Computed values

Crystal; Space group; Case; Theory; Remark; Result; observed
trigonal Sr₆AgCu; P3̄1c; -; r²SCAN+SOC; -; near-Fermi-level density of states (DOS, window half-width ≈ 0.4 eV) 0.892 states/eV per atom; -
GaAl2PSb2; Imm2; (100) surface, 4.2 Å film; HSE; -; IP 5.74 eV; -
chalcopyrite CuInS₂; I4̄2d; Cu-site Li (Li_Cu), site fraction 1/8; PET-OMAD-S (machine-learned potential); -; substitution energy E_sub -1.74 eV; -
tetragonal Mg₄AuCu; I422; neutral Au vacancy defect (Vac_Au), 48-atom supercell; r²SCAN; -; "average outward movement of the atoms coordinating the defect site -0.050 Å; max. displacement of host atoms 0.089 Å"; -
hexagonal HfNiAl; P6̄2m; Ni-site Au (Au_Ni) (6-fold site), site fraction 1/9; WC; doubtful: it includes the strain energy of another functional's geometry; substitution energy E_sub 0.70 eV; -
tolbachite (CuCl2); C2/m; -; LDA; doubtful: it includes the strain energy of another functional's geometry; ΔH_f -0.62 eV atom⁻¹; formation enthalpy = -220 kJ/mol (298 K)
monoclinic BiBO₃; P2₁/c; O-site Se (Se_O) (site 1 of 3), site fraction 1/24; HSE; -; "calculated maximum bandgap in the neighbourhood of the Fermi energy 4.228 eV; calculated occupied-unoccupied gap 4.228 eV"; -
RhNiCuZn; F-43m; Mn substituting for Cu, 1 in 8; r²SCAN; -; "near-Fermi-level density of states (DOS, window half-width ≈ 0.4 eV) 0.826 states/eV per atom; near-E_F spin polarization -35.26 %; net spin magnetic moment per cell 8.969 μ_B; largest single-site spin moment (m_max) 3.766 μ_B"; -
Sn2SSe; Pmc21; -; r²SCAN+rVV10; -; ΔH_f -0.51 eV atom⁻¹; -
trigonal Ru₅Ir₃AgCu; P3m1; Ir-site Pd (Pd_Ir) (site 1 of 3), doped with 16.7% palladium; r²SCAN; -; "near-Fermi-level density of states (DOS, window half-width ≈ 0.4 eV) 0.955 states/eV per atom; near-E_F spin polarization -0.94 %; net spin magnetic moment per cell 2.049 μ_B; largest single-site spin moment (m_max) 1.106 μ_B"; -
tetragonal Ca₂Zn₃GaGe₄; P4̄m2; neutral Zn vacancy defect (Vac_Zn) (5-fold site), supercell size: 30 atoms, reference: pure elements; MACE-MPA-0 (machine-learned potential); -; defect formation enthalpy ΔH_f 0.11 eV; -
orthorhombic TiHf₆Zr₂; Amm2; -; r²SCAN; -; mean separation ⟨d⟩ between hafnium and its 11 closest neighbors 3.138 Å; -
Zr8Zn2CdInC4; Imm2; -; SevenNet-l3i5 (machine-learned potential); -; mean atomic volume 17.9 A^3/atom; -
monoclinic LaRhSi₂; P2₁/m; (100) surface, thickness t = 8.8 Å; optB88-vdW; -; electron work function 3.02 eV; -
monoclinic HfZrSnS₂Se₄; Cm; -; rev-vdW-DF2; doubtful: the gap is so narrow that the bands may be inverted; electron band mass 0.42 mₑ; -
tetragonal TiNbMo₂Al₁₂; I4/mmm; -; LAK; -; near-Fermi-level density of states (DOS, window half-width ≈ 0.4 eV) 0.299 states/eV per atom; -